First-principles data

Crystal & Space group & Theory & Volume [A^3/atom] \\
\hline
Ag2CeBa2S5 & C2/m & r2SCAN+rVV10 & 25.2 \\
Cd3AsI2Cl & Pm & r2SCAN+rVV10 & 32.8 \\
RbIn2As2 & P63/mmc & r2SCAN+rVV10 & 30.9 \\
Re7Ni9 & I4/mmm & DFT-r2SCAN & 12.3 \\
AlNb2B6 & P6/mmm & r2SCAN+rVV10 & 9.0 \\
Mg2Cd3SeS4 & I-4m2 & DFT-HSE06 & 25.1 \\
ZnZr2As & P4/nmm & DFT-r2SCAN & 21.7 \\
AuS & C2/m & optB86b-vdW & 21.3 \\